Simulation summary

According to r²SCAN, orthorhombic Ca₃Pt₂Sb₃ in Cmcm, No. 63 has a Drude plasma frequency of 2.76 eV, an rms band velocity at the Fermi level of 5.25 ×10⁵ m/s, a product of resistivity and mean free path of 36.1 ×10⁻¹⁶ Ω m², a ħω_p,min of 2.32 eV, a maximum plasma energy ħω_p of 3.42 eV and a resistivity–mean free path product along the best axis of 25.3 ×10⁻¹⁶ Ω m².
According to r²SCAN, orthorhombic Ca₂Zn₃In₅ in Ibam, No. 72 has a density of states at the Fermi energy of 0.28 per eV per atom.
At the r2SCAN+rVV10 level, tetragonal Ra₂Ca₂Bi₂O in I4/mmm, No. 139 shows an energy offset between the first and second valence bands of 0.00 eV.
At the r²SCAN level, tetragonal Ti₃Mo₂Pt in P4/mmm, No. 123 shows a real part of the relative permittivity at 633 nm of -7.9 and an Im(ε) at 633 nm of 24.
According to HSE06, C16H16O2 in P21/c has a calculated band gap of 1.5 eV.
At the HSE06 level, monoclinic Rb₄U₃O₈(AsO₄)₂ in P2₁/m, No. 11 shows a calculated min. direct gap of 4.00 eV, a calculated Eg^SOC of 3.57 eV and a calculated lowest direct energy gap with spin–orbit effects of 3.60 eV.
At the r²SCAN level, tetragonal Zr₃AuIn₂ in P4/mmm, No. 123 shows a Drude plasma frequency of 4.35 eV, an rms band velocity at the Fermi level of 4.86 ×10⁵ m/s, a product of resistivity and mean free path of 13.4 ×10⁻¹⁶ Ω m², a ħω_p,min of 3.70 eV, a maximum plasma energy ħω_p of 4.64 eV and a resistivity–mean free path product along the best axis of 11.6 ×10⁻¹⁶ Ω m².
According to HSE06, cubic Cs₂NaDyBr₆ in Fm3̄m, No. 225 (remark: 4f levels left out) has a calculated min. direct gap of 5.54 eV.
At the r2SCAN+rVV10 level, trigonal PtCr₂Te₆ in P3̄1m, No. 162 shows a n(Te 5p) per atom summed over filled states of 4.2 and an EF-referenced center of mass of the occupied Te 5p partial DOS of -2.81 eV.
According to r2SCAN+rVV10, C26H36CoN2O14 in P-1 has a splitting between the top valence band and the next same-spin band of 0.04 eV and an absolute energy difference between the majority- and minority-spin VBMs of 0.83 eV.
At the r2SCAN + SOC level, monoclinic C₁₀H₁₈Cl₂O₂ in P2₁, No. 4 shows an energy separation of the spin-split valence bands of 0.00 meV and an energy separation of the spin-split conduction bands of 0.00 meV.
At the r²SCAN level, monoclinic K₂Cr₂O₇ in C2/c, No. 15 shows a mean atoms-in-molecules (AIM) charge on K of 0.90 e, a mean atoms-in-molecules (AIM) charge on Cr of 2.18 e and a mean atoms-in-molecules (AIM) charge on O of -0.88 e.